DFT results

PET-OMat-S (machine-learned potential) predicts that MnPd5 [P-62m] (+6.75% shear strain between [1-100] and [11-20]) (remark: not the ground state; without LO-TO splitting) has a highest optical phonon frequency at Γ of 205 1/cm.